compound  symmetry  method  plasma frequency [eV]  rms Fermi velocity [×10⁵ m/s]  resistivity times mean free path [×10⁻¹⁶ Ω m²]
cubic LaYbZn2  Fm-3m  DFT-r2SCAN  4.01  4.31  14.1